Simulation summary

crystal  space group  system  lab value  theory  remark  result
Y2Ni2Ge  Immm  (100) surface, 4.1 Å film  -  r²SCAN  -  WF 3.2 eV
tetragonal platinous sulfide  -  -  optical gap 0.8 eV (298 K)  GLLB-SC  -  calculated direct band gap 1.191 eV
trigonal Ga$_2$NP  P3m1, #156  (11-20) surface, 3.6 Å film  -  GGA-PBEsol  doubtful: it includes the strain energy of another functional's geometry  surface formation energy 0.6 J/m2
tetragonal Pd$_4$SeO$_3$  I-42m, #121  -  -  MACE-MPA-0 (machine-learned potential)  -  compression modulus 115 GPa